β-Si3N4(0001) surface terminated with 6.0 OH nm⁻² and 6.0 NH nm⁻², reaction O-H* + HfCpCl3 → O-HfCl3* + CpH (HfCpCl3 = trichloro(cyclopentadienyl)hafnium), 1.50 nm² supercell, gas pressure 10 Pa; transition-state theory on optB88-vdW//r2SCAN+rVV10 (remark: r2SCAN+rVV10 missed its lab check on sticking probabilities; includes a surface proton's move; the slab has a lower form; with estimated vibrations); log10 of the site-normalised net rate (s⁻¹) at 150 °C, parallel reactions not considered -6.4; log10 of the site-normalised net rate (s⁻¹) at 250 °C, parallel reactions not considered -5.5; log10 of the site-normalised net rate (s⁻¹) at 350 °C, parallel reactions not considered -4.9; log10 of the site-normalised net rate (s⁻¹) at 450 °C, parallel reactions not considered -4.4
a-HfO2 with a surface OH coverage of 6.7 per nm², reaction O-H* + HfCl4 → O-HfCl3* + HCl at a full inhibitor layer of (dimethylamino)trimethylsilane (bound by SiMe3(NMe2) + H* → SiC3H9* + C2H7N; 2.5 per nm²), 1.19 nm² supercell, gas pressure 10 Pa; transition-state theory on ωB97M-V//r2SCAN+rVV10 (remark: not checked against measurements; one patch of a glass that a learned potential made; with estimated vibrations); log10 of the site-normalised net rate (s⁻¹) at 150 °C, parallel reactions not considered 0.4; log10 of the site-normalised net rate (s⁻¹) at 250 °C, parallel reactions not considered 2.6; log10 of the site-normalised net rate (s⁻¹) at 350 °C, parallel reactions not considered 2.3
methylated amorphous SiO2 as a model for SiOCH, with 2.8 Si–CH3 nm⁻² and 1.4 OH nm⁻², reaction OH* + imidazole → N2C3H3* + H2O, 1.45 nm² supercell, gas pressure 10 Pa; transition-state theory on r2SCAN+rVV10 (remark: this method missed its lab check on sticking probabilities; one patch of a glass that a learned potential made; the slab may have a lower form); log10 of the site-normalised net rate (s⁻¹) at 150 °C, parallel reactions not considered -15.8; log10 of the site-normalised net rate (s⁻¹) at 250 °C, parallel reactions not considered -12.8; log10 of the site-normalised net rate (s⁻¹) at 350 °C, parallel reactions not considered -10.8; log10 of the site-normalised net rate (s⁻¹) at 450 °C, parallel reactions not considered -9.4
amorphous Al2O3 with 7.2 OH per nm², reaction O-H* + CoCp2 → O-Co(C5H5)* + CpH (CoCp2 = bis(cyclopentadienyl)cobalt), 1.11 nm² cell, gas at 10 Pa; transition-state theory on r2SCAN+rVV10 (remark: this method missed its lab check on sticking probabilities; a spin crossing wasn't calculated; its electronic state is in doubt; one patch of a glass that a learned potential made; the slab has a lower form); log10 of the site-normalised net rate (s⁻¹) at 150 °C, parallel reactions not considered -6.4; log10 of the site-normalised net rate (s⁻¹) at 250 °C, parallel reactions not considered -4.8; log10 of the site-normalised net rate (s⁻¹) at 350 °C, parallel reactions not considered -3.9; log10 of the site-normalised net rate (s⁻¹) at 450 °C, parallel reactions not considered -3.4
bare ruthenium(0001), reaction MoCl5 → MoCl4* + Cl* at a full inhibitor layer of acetylacetone (enol) (bound by Hacac → C5H7O2* + ½ H2; 2.5 per nm²), 1.57 nm² supercell, gas pressure 10 Pa; transition-state theory on r2SCAN+rVV10 (remark: not checked against measurements; from a constrained structure, not a true saddle; the adsorbed precursor is ionized, so this holds only at about one per cell; the inhibitors move aside, over an unknown barrier; the rate leaves out the wait in a deeper state, so may be far too fast; the top may be a constrained point on the way into the layer; with estimated vibrations); log10 of the site-normalised net rate (s⁻¹) at 250 °C, parallel reactions not considered 4.1; log10 of the site-normalised net rate (s⁻¹) at 400 °C, parallel reactions not considered 4.1; log10 of the site-normalised net rate (s⁻¹) at 550 °C, parallel reactions not considered 4.0
bare tungsten(110), reaction Hf(OtBu)4 → Hf(OtBu)3* + OtBu* (Hf(OtBu)4 = tetrakis(tert-butoxo)hafnium) at a full inhibitor layer of 3-hexyne (bound by hexyne → C6H9* + ½ H2; 3.4 per nm²), less one molecule per cell,, 1.48 nm² supercell, gas pressure 10 Pa; transition-state theory on r2SCAN+rVV10 (remark: not checked against measurements; the product can fall back, so it assumes a further step that takes 1 s; with estimated vibrations); log10 of the site-normalised net rate (s⁻¹) at 150 °C, parallel reactions not considered -27.1; log10 of the site-normalised net rate (s⁻¹) at 250 °C, parallel reactions not considered -26.1; log10 of the site-normalised net rate (s⁻¹) at 350 °C, parallel reactions not considered -25.4
clean TiN(100) surface, reaction [C4H9O3P]H* + Hf(NMe2)4 → [C4H9O3P]Hf(NMe2)3* + HNMe2 (Hf(NMe2)4 = tetrakis(dimethylamido)hafnium) at a full inhibitor layer of butylphosphonic acid (bound by BuPO3H2 → PC4H10O3* + ½ H2; 5.6 per nm²), less one molecule per cell,, 1.78 nm² supercell, gas pressure 10 Pa; transition-state theory on r2SCAN+rVV10 (remark: not checked against measurements; an unconfirmed saddle; with estimated vibrations); log10 of the site-normalised net rate (s⁻¹) at 150 °C, parallel reactions not considered -18.3; log10 of the site-normalised net rate (s⁻¹) at 250 °C, parallel reactions not considered -16.3; log10 of the site-normalised net rate (s⁻¹) at 350 °C, parallel reactions not considered -14.8
bare cobalt(0001), reaction Ru(dmbd)(CO)3 → Ru(dmbd)(CO)2* + CO* (Ru(dmbd)(CO)3 = tricarbonyl(2,3-dimethylbutadiene)ruthenium), 0.84 nm² supercell, gas pressure 10 Pa; transition-state theory on r2SCAN+rVV10 (remark: this method missed its lab check on sticking probabilities); log10 of the site-normalised net rate (s⁻¹) at 150 °C, parallel reactions not considered 4.2; log10 of the site-normalised net rate (s⁻¹) at 250 °C, parallel reactions not considered 4.1; log10 of the site-normalised net rate (s⁻¹) at 350 °C, parallel reactions not considered 4.0; log10 of the site-normalised net rate (s⁻¹) at 450 °C, parallel reactions not considered 3.9
bare Mo(110), reaction Ru(EtCp)2 → Ru(EtCp)* + EtCp* (Ru(EtCp)2 = bis(ethylcyclopentadienyl)ruthenium) at a full inhibitor layer of aniline (bound by aniline → C6H6N* + ½ H2; 2.6 per nm²), 1.54 nm² cell, gas at 10 Pa; transition-state theory on r2SCAN+rVV10 (remark: not checked against measurements; from a constrained structure, not a true saddle; the final products' energy is unknown; with estimated vibrations); log10 of the site-normalised net rate (s⁻¹) at 150 °C, parallel reactions not considered -72.7; log10 of the site-normalised net rate (s⁻¹) at 250 °C, parallel reactions not considered -59.1; log10 of the site-normalised net rate (s⁻¹) at 350 °C, parallel reactions not considered -49.8